{"formula": "MgCdZn2O4", "sg": "P3m1", "xc": "MACE-MPA-0 (machine-learned potential)", "frequency of the lowest Γ-point optical mode (negative values denote imaginary frequencies) [cm⁻¹]": 49.18}
{"formula": "C1 N2 Nb1 Ta2", "sg": "P3m1", "xc": "WC", "remark": "doubtful: it includes the strain energy of another functional's geometry", "ΔE_f [eV atom⁻¹]": -1.01}
{"formula": "Nb1 S3 Se3 W2", "case": "freestanding sheet", "xc": "GFN1-xTB (tight binding)", "DOS within ~0.2 eV of E_F [states/eV per atom]": 0.772}
{"formula": "SrRuS3 (strontium ruthenium sulfide)", "sg": "Imma", "xc": "GGA-PBEsol", "V/N [Å^3/atom]": 19.7}